DFT results

SnMn4Se2Te3 (space group I-4m2) by PBEsol+DMFT -> largest long-lived d-shell local moment in the paramagnetic state 4.817 Bohr magnetons, largest instantaneous d-shell moment m_inst 4.835 Bohr magnetons
Y3Ru4Sb (space group R-3m) by PBEsol+DMFT -> largest long-lived d-shell local moment in the paramagnetic state 0.070 Bohr magnetons, largest instantaneous d-shell moment m_inst 1.443 Bohr magnetons, quasiparticle mass renormalization 1.117
HfZrTiNi4As3P (space group Pm) by PBEsol+DMFT -> largest long-lived d-shell local moment in the paramagnetic state 0.103 Bohr magnetons, largest instantaneous d-shell moment m_inst 1.618 Bohr magnetons, quasiparticle mass renormalization 1.175
Sr2HfNbS6 (space group P4/mmm) by PBEsol+DMFT -> largest long-lived d-shell local moment in the paramagnetic state 0.266 Bohr magnetons, largest instantaneous d-shell moment m_inst 1.700 Bohr magnetons, quasiparticle mass renormalization 1.175
NbF4 (space group I4/mmm), (001) plane strained biaxially by +3%, remaining dimensions unchanged by PBEsol+DMFT -> largest long-lived d-shell local moment in the paramagnetic state 0.959 Bohr magnetons, largest instantaneous d-shell moment m_inst 1.357 Bohr magnetons
Mn5Fe2Co3 (space group P4/mmm) by PBEsol+DMFT -> largest long-lived d-shell local moment in the paramagnetic state 3.078 Bohr magnetons, largest instantaneous d-shell moment m_inst 3.349 Bohr magnetons
CoN (space group P-6m2) by PBEsol+DMFT -> largest long-lived d-shell local moment in the paramagnetic state 0.454 Bohr magnetons, largest instantaneous d-shell moment m_inst 1.669 Bohr magnetons, quasiparticle mass renormalization 1.724
MnFeHfSi2 (space group I-4m2) by PBEsol+DMFT -> largest long-lived d-shell local moment in the paramagnetic state 1.993 Bohr magnetons, largest instantaneous d-shell moment m_inst 2.554 Bohr magnetons
NiPt3Se4 (space group Fmmm), same cell size and shape as NiPt3S4 by PBEsol+DMFT -> largest long-lived d-shell local moment in the paramagnetic state 0.024 Bohr magnetons, largest instantaneous d-shell moment m_inst 0.929 Bohr magnetons, quasiparticle mass renormalization 1.074
Mn4Fe2InGa (space group Pmmm) by PBEsol+DMFT -> largest long-lived d-shell local moment in the paramagnetic state 2.782 Bohr magnetons, largest instantaneous d-shell moment m_inst 3.143 Bohr magnetons
SrPd2SnP (space group I4mm) by PBEsol+DMFT -> largest long-lived d-shell local moment in the paramagnetic state 0.005 Bohr magnetons, largest instantaneous d-shell moment m_inst 0.680 Bohr magnetons, quasiparticle mass renormalization 1.013
Co6TiSi4 (space group P-6m2) by PBEsol+DMFT -> largest long-lived d-shell local moment in the paramagnetic state 0.172 Bohr magnetons, largest instantaneous d-shell moment m_inst 1.606 Bohr magnetons, quasiparticle mass renormalization 1.390
MnCo (space group Pm-3m), uniaxially strained by +1.5% along [001] by PBEsol+DMFT -> largest long-lived d-shell local moment in the paramagnetic state 3.129 Bohr magnetons, largest instantaneous d-shell moment m_inst 3.386 Bohr magnetons
MoMnIrGe (space group F-43m), +2% [001] uniaxial strain, lateral dimensions fixed by PBEsol+DMFT -> largest long-lived d-shell local moment in the paramagnetic state 2.791 Bohr magnetons, largest instantaneous d-shell moment m_inst 3.109 Bohr magnetons
MnH2 (space group I4/mmm), at 5 GPa by PBEsol+DMFT (remark: not the ground state) -> largest long-lived d-shell local moment in the paramagnetic state 1.668 Bohr magnetons, largest instantaneous d-shell moment m_inst 2.437 Bohr magnetons, quasiparticle mass renormalization 3.701
PdIn2Br4Cl2 (space group I4/mmm) by PBEsol+DMFT -> largest long-lived d-shell local moment in the paramagnetic state 0.038 Bohr magnetons, largest instantaneous d-shell moment m_inst 1.021 Bohr magnetons, quasiparticle mass renormalization 1.021
Ni3Pt4Cu (space group P4/mmm) by PBEsol+DMFT -> largest long-lived d-shell local moment in the paramagnetic state 0.339 Bohr magnetons, largest instantaneous d-shell moment m_inst 1.062 Bohr magnetons, quasiparticle mass renormalization 1.533
Co4Al3Ge (space group Pmmm), -3% [001] uniaxial strain, lateral dimensions fixed by PBEsol+DMFT -> largest long-lived d-shell local moment in the paramagnetic state 0.252 Bohr magnetons, largest instantaneous d-shell moment m_inst 1.325 Bohr magnetons, quasiparticle mass renormalization 1.490
Hf4NbS8Te2 (space group P3m1), uniaxially strained by +2% along [11-20] by PBEsol+DMFT -> largest long-lived d-shell local moment in the paramagnetic state 0.312 Bohr magnetons, largest instantaneous d-shell moment m_inst 1.756 Bohr magnetons, quasiparticle mass renormalization 1.175
Hf2Co3Zn (space group P-3m1) by PBEsol+DMFT -> largest long-lived d-shell local moment in the paramagnetic state 0.411 Bohr magnetons, largest instantaneous d-shell moment m_inst 1.456 Bohr magnetons, quasiparticle mass renormalization 1.581
RuCo3Ni3 (space group R3m) by PBEsol+DMFT -> largest long-lived d-shell local moment in the paramagnetic state 0.958 Bohr magnetons, largest instantaneous d-shell moment m_inst 1.688 Bohr magnetons, quasiparticle mass renormalization 2.230
RuRh4Ni5 (space group P3m1), +0.75% biaxial strain in the (0001) plane by PBEsol+DMFT -> largest long-lived d-shell local moment in the paramagnetic state 0.400 Bohr magnetons, largest instantaneous d-shell moment m_inst 1.589 Bohr magnetons, quasiparticle mass renormalization 1.886
Ta5Ni (space group P6_3/mmc) by PBEsol+DMFT -> largest long-lived d-shell local moment in the paramagnetic state 0.068 Bohr magnetons, largest instantaneous d-shell moment m_inst 1.087 Bohr magnetons, quasiparticle mass renormalization 1.046
MnP-type VS by PBEsol+DMFT -> largest long-lived d-shell local moment in the paramagnetic state 0.445 Bohr magnetons, largest instantaneous d-shell moment m_inst 1.901 Bohr magnetons, quasiparticle mass renormalization 1.539